Task: estimate the SevenNet-l3i5 (machine-learned potential) result for MgZn2O3 (space group C2/m).
Answer: formation enthalpy -1.77 eV/atom